{"compound": "amorphous form of InGaZnO4", "system": "O atom (bonded to 1 In, 1 Ga and 1 Zn; 2.67 Å from the defect) at an O vacancy holding one H (charge +1; as H on metal; the missing O was bonded to 3 In and 1 Zn; nearest metals In at 2.1 Å, In at 2.3 Å, In at 2.4 Å, Zn at 2.4 Å and Zn at 3.0 Å)", "method": "r2SCAN", "remark": "such values missed their lab check; a learned potential made the glass", "quadrupole coupling C_Q of ¹⁷O [MHz]": 3.21, "field-gradient asymmetry η": 0.70}